Computed values

smithsonite (ZnCO3) (R-3c)
functional: DFT-HSE06
calculated direct gap E_g^dir: 6.82 eV